First-principles data

Q: What does HSE give for Se vacancy in La3AgSiSe7 (P63) (site 6c at 0.11 0.59 0.72) (remark: further charges may be stable)?
A: The (2+/0) level relative to the valence band maximum is 1.21 eV and the (2+/0) level's depth below the conduction band minimum is 1.15 eV.

Task: estimate the r2SCAN with HSE06 band edges result for N on the O site in triclinic BaS2O7 (P-1) (Wyckoff 2i, at 0.17 0.52 0.83 in direct coordinates).
Answer: (+/0) level relative to the valence band maximum 0.43 eV, (+/0) level's depth below the conduction band minimum 6.59 eV, (0/−) level relative to the valence band maximum 2.51 eV and (0/−) level's depth below the conduction band minimum 4.51 eV

Task: estimate the r2SCAN with HSE06 band edges result for a Cl interstitial in monoclinic ZrO2 (remark: further charges may be stable).
Answer: (3+/+) level relative to the valence band maximum 1.35 eV, (3+/+) level's depth below the conduction band minimum 3.85 eV, (+/0) level relative to the valence band maximum 1.80 eV, (+/0) level's depth below the conduction band minimum 3.41 eV, (0/−) level relative to the valence band maximum 1.89 eV and (0/−) level's depth below the conduction band minimum 3.32 eV

Task: estimate the r2SCAN with HSE06 band edges result for interstitial Cu in orthorhombic AgCuS (Pnma).
Answer: (+/0) level relative to the valence band maximum 1.13 eV and (+/0) level's depth below the conduction band minimum 0.09 eV

Task: estimate the HSE result for a S-site vacancy in cubic ZnAl2S4 (Fd-3m) (remark: further charges may be stable).
Answer: (2+/0) level relative to the valence band maximum 2.13 eV and (2+/0) level's depth below the conduction band minimum 1.30 eV

Q: What does DD-RSH-CAM give for a Se-site vacancy in stannite Ag2CdGeSe4?
A: The (2+/0) level relative to the valence band maximum is 0.44 eV and the (2+/0) level's depth below the conduction band minimum is 0.75 eV.

Task: estimate the DD-RSH-CAM result for Co on the Te site in hexagonal Bi3(TeO6)(BO3) (P63) (remark: further charges may be stable).
Answer: (3−/4−) level relative to the valence band maximum 1.70 eV and (3−/4−) level's depth below the conduction band minimum 3.15 eV

Q: What does DD-RSH-CAM give for interstitial Mo in orthorhombic MoO3 (Pna21)?
A: The (6+/5+) level relative to the valence band maximum is 2.65 eV and the (6+/5+) level's depth below the conduction band minimum is 1.25 eV.

Task: estimate the r2SCAN with HSE06 band edges result for Eu on the Sr site in tetragonal SrMg3SiN4 (I41/a).
Answer: (+/0) level relative to the valence band maximum 1.47 eV, (+/0) level's depth below the conduction band minimum 2.29 eV, (0/−) level relative to the valence band maximum 3.75 eV and (0/−) level's depth below the conduction band minimum 0.01 eV

Q: What does HSE give for N on O's site in YCoO3 (Pnma) (site 8d at 0.2 0.55 0.69)?
A: The (0/−) level relative to the valence band maximum is 2.15 eV and the (0/−) level's depth below the conduction band minimum is 1.02 eV.

Q: What does HSE give for Ag vacancy in AgCuZnSiTe4 (I-4)?
A: The (0/−) level relative to the valence band maximum is 0.04 eV and the (0/−) level's depth below the conduction band minimum is 0.94 eV.

Task: estimate the HSE result for interstitial H in CaGe2O5 (P-1).
Answer: (+/−) level relative to the valence band maximum 4.23 eV and (+/−) level's depth below the conduction band minimum 0.39 eV

Task: estimate the HSE result for Zr on the Sc site in trigonal Y2ScN3 (P-3m1) (remark: further charges may be stable).
Answer: (+/0) level relative to the valence band maximum 0.99 eV and (+/0) level's depth below the conduction band minimum 0.00 eV

Task: estimate the DD-RSH-CAM result for an O-site vacancy in orthorhombic LaRhO3 (on the 8d position, fractional coordinates 0.2, 0.55, 0.7).
Answer: (+/0) level relative to the valence band maximum 0.47 eV, (+/0) level's depth below the conduction band minimum 2.13 eV, (0/−) level relative to the valence band maximum 1.42 eV and (0/−) level's depth below the conduction band minimum 1.18 eV

Q: What does HSE give for a Mg antisite on the Si site in wadsleyite (Mg2SiO4) (remark: further charges may be stable)?
A: The (−/2−) level relative to the valence band maximum is 1.91 eV and the (−/2−) level's depth below the conduction band minimum is 4.72 eV.

Task: estimate the PBE0 result for Si on Y's site next to a vacancy of Y in cubic Y2O3 (Ia-3) (remark: the host may rearrange around Si_Y–v_Y(-4); Si_Y–v_Y(-4) may not be converged).
Answer: (2−/4−) level relative to the valence band maximum 5.68 eV

Q: What does r²SCAN give for a Se–Ti defect pair (Se_{S}–Ti_{Mo}) in 2H-MoS2?
A: The (0/−) level relative to the valence band maximum is 0.07 eV and the (−/2−) level relative to the valence band maximum is 0.42 eV.

Task: estimate the r2SCAN with HSE06 band edges result for Co on the Mo site in monoclinic BaMoO4 (P21/m).
Answer: (+/0) level relative to the valence band maximum 1.24 eV, (+/0) level's depth below the conduction band minimum 4.36 eV, (0/−) level relative to the valence band maximum 2.56 eV, (0/−) level's depth below the conduction band minimum 3.04 eV, (−/2−) level relative to the valence band maximum 3.47 eV and (−/2−) level's depth below the conduction band minimum 2.13 eV

Task: estimate the r2SCAN with HSE06 band edges result for a Rh-site vacancy in cubic RhSbSe (P213).
Answer: (0/−) level relative to the valence band maximum 0.59 eV, (0/−) level's depth below the conduction band minimum 0.60 eV, (−/2−) level relative to the valence band maximum 0.92 eV, (−/2−) level's depth below the conduction band minimum 0.27 eV, (2−/3−) level relative to the valence band maximum 0.96 eV and (2−/3−) level's depth below the conduction band minimum 0.23 eV

Q: What does PBE0 give for S on O's site next to a vacancy of O in monoclinic HfO2 (P21/c) (remark: S_O–v_O(+8) is lower with its parts further apart; S_O–v_O(+8) has rearranged away from the named sites; S_O–v_O(+8) may not be converged; S_O–v_O(+6) is lower with its parts further apart; S_O–v_O(+6) has rearranged away from the named sites; S_O–v_O(+6) may not be converged; the host may rearrange around S_O–v_O(+6); the host may rearrange around S_O–v_O(+8); a level of S_O–v_O may be missing)?
A: The (8+/6+) level relative to the valence band maximum is 0.99 eV.

Q: What does r2SCAN with HSE06 band edges give for interstitial O in brownmillerite-type Sr2In2O5 (remark: further charges may be stable)?
A: The (−/2−) level relative to the valence band maximum is 1.00 eV and the (−/2−) level's depth below the conduction band minimum is 1.30 eV.

Q: What does r2SCAN with HSE06 band edges give for Al vacancy in chalcopyrite AgAlS2 (I-42d)?
A: The (2+/+) level relative to the valence band maximum is 0.37 eV, the (2+/+) level's depth below the conduction band minimum is 2.79 eV, the (+/0) level relative to the valence band maximum is 0.82 eV, the (+/0) level's depth below the conduction band minimum is 2.33 eV, the (2−/3−) level relative to the valence band maximum is 2.12 eV and the (2−/3−) level's depth below the conduction band minimum is 1.03 eV.

Q: What does r2SCAN with HSE06 band edges give for C on the O site in monoclinic AgZnPO4 (P21) (site 2a: 0.33 0.47 0.16)?
A: The (2+/+) level relative to the valence band maximum is 0.29 eV, the (2+/+) level's depth below the conduction band minimum is 3.60 eV, the (+/0) level relative to the valence band maximum is 1.24 eV, the (+/0) level's depth below the conduction band minimum is 2.65 eV, the (0/−) level relative to the valence band maximum is 2.59 eV and the (0/−) level's depth below the conduction band minimum is 1.31 eV.

Task: estimate the HSE result for F on the Te site in tetragonal Zn2TeSe (I-42d).
Answer: (+/−) level relative to the valence band maximum 1.64 eV and (+/−) level's depth below the conduction band minimum 0.65 eV

Task: estimate the r2SCAN with HSE06 band edges result for a Pt antisite on the Sn site in monoclinic Ca2PtSnO6 (P21/c).
Answer: (+/0) level relative to the valence band maximum 0.11 eV, (+/0) level's depth below the conduction band minimum 2.64 eV, (0/−) level relative to the valence band maximum 2.37 eV, (0/−) level's depth below the conduction band minimum 0.39 eV, (−/2−) level relative to the valence band maximum 2.71 eV and (−/2−) level's depth below the conduction band minimum 0.05 eV

Task: estimate the r2SCAN with HSE06 band edges result for a N-site vacancy in sodalite-type Mg4P6N12S.
Answer: (3+/+) level relative to the valence band maximum 0.57 eV, (3+/+) level's depth below the conduction band minimum 5.78 eV, (+/0) level relative to the valence band maximum 3.14 eV, (+/0) level's depth below the conduction band minimum 3.21 eV, (0/−) level relative to the valence band maximum 3.35 eV and (0/−) level's depth below the conduction band minimum 3.00 eV

Task: estimate the r2SCAN+rVV10 with HSE06 band edges result for F on the Se site in orthorhombic Ag2SnSe3 (Imm2) (Wyckoff 4d, x = 0, y = 0.17, z = 0.25).
Answer: (+/0) level relative to the valence band maximum 0.05 eV and (+/0) level's depth below the conduction band minimum 0.06 eV

Task: estimate the r2SCAN with HSE06 band edges result for S on P's site in LaAs2P3 (P21/m) (site 2e at 0.28 0.25 0.93).
Answer: (0/−) level relative to the valence band maximum 0.02 eV and (0/−) level's depth below the conduction band minimum 0.07 eV

Q: What does HSE give for S on O's site in bixbyite In2O3 (Ia-3) (remark: the host may rearrange around S_O(+4); S_O(+4) may not be converged)?
A: The (4+/2+) level relative to the valence band maximum is 0.81 eV and the (4+/2+) level's depth below the conduction band minimum is 1.79 eV.

Task: estimate the r2SCAN+rVV10 with HSE06 band edges result for C on Sb's site in SrCuSb (P63/mmc).
Answer: (0/−) level relative to the valence band maximum 0.01 eV and (0/−) level's depth below the conduction band minimum 0.40 eV

Task: estimate the r2SCAN with HSE06 band edges result for a Ge-site vacancy in hexagonal La3CuGeS7 (P63).
Answer: (0/2−) level relative to the valence band maximum 1.32 eV, (0/2−) level's depth below the conduction band minimum 1.38 eV, (2−/4−) level relative to the valence band maximum 1.76 eV and (2−/4−) level's depth below the conduction band minimum 0.94 eV

Task: estimate the HSE result for Nb on the Zr site in orthorhombic CaZrO3.
Answer: (+/0) level relative to the valence band maximum 4.32 eV, (+/0) level's depth below the conduction band minimum 1.34 eV, (0/−) level relative to the valence band maximum 4.82 eV, (0/−) level's depth below the conduction band minimum 0.84 eV, (−/2−) level relative to the valence band maximum 5.46 eV and (−/2−) level's depth below the conduction band minimum 0.20 eV